Computed values

Crystal	Symmetry	Theory	Bulk modulus [GPa]
Pd5Se4	P21/c	r2SCAN meta-GGA	110
RuSn₅Pb₃	P-62m	DFT (PBEsol)	57
Mg₃CrN₄	Pmn2₁	DFT (PBEsol)	130
Ti₄Ta₃NbC₈	C2/m	PET-OMat-S (machine-learned potential)	272
IrPdNi₄Ge₄Si₂	I4mm	r2SCAN meta-GGA	157
PdAl₄Si	I4₁/amd	PET-MAD-S 1.6 (machine-learned potential)	96
Mg₃RhAg₂	P-3m1	DFT (PBEsol)	89
HgGa₂Te₂Se₂	P1	DFT (PBEsol)	33
CaVGe₃	P6₃/mmc	DFT (PBEsol)	94
GeSe2	Fdd2	GAM	17
HfNb₇Al₂C₆	P3m1	PET-OMat-S (machine-learned potential)	199
Sr₂CaPbSe₄	P2/m	DFT (PBEsol)	49
Nb₂RhAu₂	Immm	SevenNet-l3i5 (machine-learned potential)	195
K₂Li₂RhO₄	C2/m	MACE-MPA-0 (machine-learned potential)	61
ZrTiAg₈	C2/m	HSE06 hybrid DFT	99
SrPb₃O₄	Pm-3m	SevenNet-0 (machine-learned potential)	78
PdAuAgIn	I-4m2	PET-MAD-S 1.6 (machine-learned potential)	108
Ag₄Au₄Ga₂Sb	C2/m	r2SCAN meta-GGA	89
Y₂Ir₃Rh	R-3m	r2SCAN meta-GGA	201
Hg₂SeS	Cm	Stillinger-Weber (force field)	59
MgAg₂Cu	I4/mmm	DFT (PBEsol)	101
ZnGa2SiAs4	I-42m	DFT-LDA	76
Ir₃Rh₃Pt₂Al₈	Fmm2	PET-OMat-S (machine-learned potential)	200
IrRh₂In₄	R-3m	MACE-MPA-0 (machine-learned potential)	114
Cu₄Zn₂Si₂Te₇Se	P1	PET-OMAD-S (machine-learned potential)	58
AuCu₂Sn₄	R-3m	DFT (PBEsol)	84
YAuSi	P-62m	DFT (PBEsol)	115
MoCuAl₄	P4/mmm	PET-OMAD-S (machine-learned potential)	103
Ag₂In₂STeSe₂	C2	r2SCAN meta-GGA	48
9R-BaGeO₃	-	rigid-ion Morse (force field)	132
chalcopyrite MgSiP₂	-	r2SCAN meta-GGA	80
MgCo₃Al₂	P4/mmm	DFT (PBEsol)	153